crystal	space group	system	theory	specific surface energy [J/m2]	experiment
MgTe	Fm-3m	(100) surface	r2SCAN+rVV10	0.4	-
monoclinic Cs2Co2PtTe6	P2_1/c, No. 14	(100) face, non-spin-polarized	DFT-PBEsol	0.2	-
rhombohedral Y14N9S5	R-3m, No. 166	(0001) face	DFT (r2SCAN)	1.7	-
stishovite (SiO2)	P42/mnm	(100) surface	DFT (r2SCAN)	1.3	SiO2 (amorphous): mean surface energy = 0.26 J/m² (296 K, total surface energy, anhydrous, heat of solution)